Simulation summary

PET-OMAD-S (machine-learned potential) run on AlLiSe2 in I-42d finished: ΔEf = -1.05 eV atom⁻¹
r²SCAN+D3(BJ) run on BiSb3SeTe5 in Pm finished: ΔEf = -0.19 eV atom⁻¹
r²SCAN+SOC run on Pd6ZrHf2Mg3 in Immm (remark: doubtful: it includes the strain energy of another functional's geometry) finished: ΔEf = -0.71 eV atom⁻¹
AM05 run on GaIn5As2Sb4 in C2 (remark: doubtful: it includes the strain energy of another functional's geometry) finished: ΔEf = -0.13 eV atom⁻¹
MS-B86bl run on VNb3Si2C2 in P3m1 (remark: doubtful: it includes the strain energy of another functional's geometry) finished: ΔEf = -0.54 eV atom⁻¹
PBEsol+D3 run on Ca2SnO4 in Pbam finished: ΔEf = -2.73 eV atom⁻¹
MS-B86bl run on NiIr2Ba in R-3m finished: ΔEf = -0.07 eV atom⁻¹
rSCAN run on MnYSi in P4/nmm (remark: doubtful: it includes the strain energy of another functional's geometry) finished: ΔEf = -0.63 eV atom⁻¹
PBEsol run on TiSiP2 in Pm finished: ΔEf = -0.68 eV atom⁻¹
HSE06 run on SnHgAg2TeSe3 in Cm (remark: doubtful: it includes the strain energy of another functional's geometry) finished: ΔEf = -0.31 eV atom⁻¹
HSE06 run on GaInB2N4 in Amm2 finished: ΔEf = -0.20 eV atom⁻¹
MS-PBEl run on Zn2Pb3S5 in R3m (remark: doubtful: it includes the strain energy of another functional's geometry) finished: ΔEf = -0.48 eV atom⁻¹
HSE06 run on Mn3Ir in Pm-3n (remark: not the ground state) finished: ΔEf = 0.02 eV atom⁻¹
HSE06 run on AuCuCs2Cl6 in I4/mmm finished: ΔEf = -1.19 eV atom⁻¹
rMS-RPBEl run on PdMoTi in P4/nmm finished: ΔEf = -0.44 eV atom⁻¹
r²SCAN+D3(BJ) run on ordered Al2Te0.5S2.5 in P1 (remark: doubtful: it includes the strain energy of another functional's geometry) finished: ΔEf = -1.14 eV atom⁻¹
LDA run on In4ScLuS8 in C2/m (remark: doubtful: it includes the strain energy of another functional's geometry) finished: ΔEf = -1.10 eV atom⁻¹
PET-OMat-S (machine-learned potential) run on RhAlMo2 in Pmm2 finished: ΔEf = -0.18 eV atom⁻¹
vdW-DF-C09 run on Mg2ZnCdO4 in I-4 finished: ΔEf = -2.07 eV atom⁻¹
r2SCAN run on ZnBaO2 in Cmcm finished: ΔEf = -2.26 eV atom⁻¹
RPA@r²SCAN run on PbRhNb in F-43m finished: ΔEf = -0.23 eV atom⁻¹
r2SCAN run on YBi2O4Br in P4/mmm finished: ΔEf = -2.20 eV atom⁻¹
HSE06 run on LuNbAl4 in F-43m finished: ΔEf = -0.45 eV atom⁻¹
PET-OMat-S (machine-learned potential) run on ZnPdZr4 in P4/mmm finished: ΔEf = -0.34 eV atom⁻¹